{"formula": "GeSiTe3", "sg": "P-31m, trigonal", "xc": "r2SCAN+rVV10", "real permittivity ε′ at 633 nm": 12, "imaginary permittivity ε″ at 633 nm": 7.7}
{"formula": "Y3Cu2Ga7", "sg": "Cmmm", "xc": "r2SCAN", "average Y Bader charge [e]": 1.62, "average Cu Bader charge [e]": -0.69, "average Ga Bader charge [e]": -0.50}